DFT results

[transition-state theory on ωB97M-V//r2SCAN+rVV10] amorphous Al2O3 with 7.2 OH per nm², reaction Mo(CO)6 → Mo(CO)5* + CO at a full inhibitor layer of methanethiol (bound by MeSH + OH* → CH3S* + H2O; 4.5 per nm²), less one molecule per cell,, 1.11 nm² cell, gas at 10 Pa (remark: not checked against measurements; from a constrained structure, not a true saddle; one patch of a glass that a learned potential made; the slab has a lower form; with estimated vibrations): log10 of the net rate per site in s⁻¹, ignoring competing reactions (150 °C) = -19.9, log10 of the net rate per site in s⁻¹, ignoring competing reactions (250 °C) = -16.1, log10 of the net rate per site in s⁻¹, ignoring competing reactions (350 °C) = -13.6
[transition-state theory on HSE06-D3(BJ)//r2SCAN+rVV10] amorphous SiO2 with 4.1 OH per nm², carrying the product of O-H* + Ru(EtCp)(dmpd) → O-Ru(EtCp)* + Hdmpd, reaction Ru(EtCp)* + H2 → RuH* + EtCpH, in-plane cell area 1.45 nm², pressure of the gas 10 Pa (remark: not checked against measurements; a structure isn't fully relaxed; one patch of a glass that a learned potential made; the precursor's own reaction is doubtful; the product can fall back, so it assumes a further step that takes 1 s; the reference surface isn't in its lowest form; the reference surface relaxed to a lower form; the saddle may be that of another motion; the slab has a lower form; with estimated vibrations): log10 of the net rate per site in s⁻¹, ignoring competing reactions (150 °C) = -12.7, log10 of the net rate per site in s⁻¹, ignoring competing reactions (250 °C) = -12.3, log10 of the net rate per site in s⁻¹, ignoring competing reactions (350 °C) = -12.2, log10 of the net rate per site in s⁻¹, ignoring competing reactions (450 °C) = -12.2
[transition-state theory on rev-vdW-DF2//r2SCAN+rVV10] clean TiN(100), reaction [C6H3N3]H* + RuO4 → [C6H3N3]ORuO2(OH)* at a full inhibitor layer of benzotriazole (bound by benzotriazole → C6H4N3* + ½ H2; 5.0 per nm²), less one molecule per cell,, in-plane cell area 1.78 nm², pressure of the gas 10 Pa (remark: not checked against measurements; the adsorbed precursor is ionized, so this holds only at about one per cell; with estimated vibrations): log10 of the net rate per site in s⁻¹, ignoring competing reactions (150 °C) = -4.8, log10 of the net rate per site in s⁻¹, ignoring competing reactions (250 °C) = -3.8, log10 of the net rate per site in s⁻¹, ignoring competing reactions (350 °C) = -3.5
[transition-state theory on rev-vdW-DF2//r2SCAN+rVV10] clean Ru(0001), reaction Ru(PhEt)(Et-chd) → Ru(PhEt)* + Et-chd* (Ru(PhEt)(Et-chd) = (1-ethyl-1,4-cyclohexadiene)(ethylbenzene)ruthenium) at a full inhibitor layer of aniline (bound by aniline → C6H6N* + ½ H2; 1.9 per nm²), in-plane cell area 1.57 nm², pressure of the gas 10 Pa (remark: not checked against measurements; a spectator ligand has slipped on or left its metal; an unconfirmed saddle; its electronic state is in doubt; the inhibitors move aside, over an unknown barrier; the product can fall back, so it assumes a further step that takes 1 s; with estimated vibrations): log10 of the net rate per site in s⁻¹, ignoring competing reactions (150 °C) = -16.6, log10 of the net rate per site in s⁻¹, ignoring competing reactions (250 °C) = -14.6, log10 of the net rate per site in s⁻¹, ignoring competing reactions (350 °C) = -14.6